DFT (LDA) gives delta′-dititanium nitride (-3% biaxial strain in the (100) plane) a density of states within about 0.2 eV of the Fermi energy of 0.440 states/eV per atom, an energy relative to the unstrained structure of 30.10 meV/atom and a ⟨σ∥⟩ (tension positive) of -13.66 GPa. DFT (LDA) predicts that CaYIr₂ (P4/mmm) has a density of states within about 0.2 eV of the Fermi energy of 0.508 states/eV per atom.